First-principles data

Calculations on the recoil ejection of I from the surface of (2×1)-reconstructed Si(100) surface with one H per dimer atom, of which 6.8 per nm² are then replaced with I (outermost I atom with 1 I-Si bond to the surface, 3.732 eV recoil along the outward surface normal, 1.18 nm² cell, 0 K, single trajectory) with r2SCAN molecular dynamics yield a force pulling the I atom back toward the surface at 23.62 fs of 1.83 eV/Å, a force pulling the I atom back toward the surface at 47.47 fs of 1.85 eV/Å, a force pulling the I atom back toward the surface at 79.26 fs of 1.56 eV/Å, a force pulling the I atom back toward the surface at 122.98 fs of 0.58 eV/Å and a force pulling the I atom back toward the surface at 174.65 fs of 0.22 eV/Å.